With PBEsol, we obtain for the (110) surface of TaNbMo2 in P4/mmm (4.5 Å film) a surface energy σ of 2.95 J/m^2.
With PET-OMAD-S (machine-learned potential), we obtain for the (11-20) surface of Pd2AuSi4 in R-3m (9.7 Å film) a surface energy σ of 1.00 J/m^2.